First-principles data

rSCAN gives a (110) slab of ordered Ga0.5Al0.5N in #123 (4.1 Å thick) an ionization potential (IP) of 4.61 eV.
r2SCAN gives NaCl-type CsCl a lattice constant a of 7.004 Å. As measured, CsCl (Fm-3m) has a = 7.1 Å (rock-salt, high-temperature phase, above 445 C).
PBEsol+D3 predicts that In substituting for Al (4-fold site) in Al2NP in R3m (1 in 14) (remark: doubtful: it includes the strain energy of another functional's geometry) has a substitutional energy of 2.00 eV.
LDA predicts that a sheet of TiCrCl6 in R3 (2 layers) has a net spin moment of 0.50 Bohr magnetons per atom.
PBEsol gives a (110) slab of rock-salt CaSe (6.2 Å thick) an ionization potential (IP) of 4.00 eV.
PET-OMat-S (machine-learned potential) gives the neutral Al_In defect in ordered In0.5Al1.5O3 in #146 (40-atom supercell, referenced to the pure elements) a formation energy E_f of -3.52 eV.
PBE predicts that the (11-20) surface of InScO3 in R3c (5.5 Å film) has a mean nearest-neighbour (NN) spacing of 2.043 Å, a slab thickness between the outermost nuclei of 4.585 Å and a closest atom–atom distance of 1.917 Å.
PBE predicts that a neutral P vacancy in Rh2P in Fm-3m (24-atom cell) has a mean outward NN displacement Δr around the defect of 0.027 Å and a maximum atomic displacement in the host lattice of 0.027 Å.
MACE-MPA-0 (machine-learned potential) predicts that a neutral N interstitial in Ge3N4 in P31c (28-atom cell, N-rich) has a formation energy E_f of 3.65 eV.
HSE06@PBE gives a (010) slab of MgZn2S3 in #8 (17.2 Å thick) an ionization potential (IP) of 6.75 eV.
PBEsol predicts that a (010) slab of MgCoF4 in #65 (6.6 Å thick) has a largest on-site spin moment of 2.609 μB.
PBEsol predicts that a (111) slab of fcc Ni (6.0 Å thick) has a theoretical bandgap energy of 0.00 eV. When bulk Ni (Fm-3m) is measured, the band gap is 0 eV (a metal, no gap).
PBE+U gives CdMnTe2 in #31 (remark: not the ground state) a largest on-site spin moment of 4.557 μB.
PBE gives Li2Mg3As2Se in #123 a density of electronic states g(E) within roughly 0.4 eV on either side of the Fermi level of 0.195 states/eV per atom.
PBEsol+D4 predicts that a (10-10) thin film of MgTe (approximately 7 Å thick, with Se on the outermost Te sites) has an ionization potential (IP) of 5.61 eV.
PBE predicts that a (10-10) slab of B4 MgO (5.7 Å thick) (remark: doubtful: it includes the strain energy of another functional's geometry) has a surface energy per unit area of 1.40 J m-2. Experiment gives MgO (Fm-3m) a mean surface energy of 1.04 J/m² (total surface energy, extrapolated to 0 K, heat of solution).
PW91 predicts that a (010) slab of α-ZrSi in #62 (5.7 Å thick) (remark: doubtful: it includes the strain energy of another functional's geometry) has a surface energy per unit area of 1.76 J m-2.
PBEsol gives ordered SrAl0.75In0.25Sn in #156 a ΔE_f of -0.49 eV/atom.
PET-OMat-S (machine-learned potential) predicts that ordered Zr0.5Ti0.5Si in #31 has a ΔE_f of -0.84 eV/atom.
PBEsol gives ordered Sc0.75In0.25N in #12 a ΔE_f of -1.50 eV/atom.
LDA predicts that the neutral V_C defect (next to 3 Ta and 3 Zr) in ZrTa2C3 in #164 (24-atom supercell, referenced to the pure elements) (remark: doubtful: it includes the strain energy of another functional's geometry) has a formation energy E_f of 1.31 eV.
PBE gives the C_N defect (site 2 of 2) in β-Sn3N4 (1 out of 16) a total spin magnetic moment of the cell of 1.027 μB and a largest on-site spin moment of 0.386 μB.
r2SCAN gives the Ir_Pt defect in ordered TiPtSi0.5Ge0.5 in #115 (1 out of 8) a lattice constant a of 4.174 Å, a c-axis length of 5.911 Å, a mean distance between the dopant and its 8 nearest neighbours of 2.532 Å and a volume change per atom of -0.056 %.
r2SCAN predicts that Sn2GeSi2 in Imm2 has a ΔE_f of 0.14 eV/atom.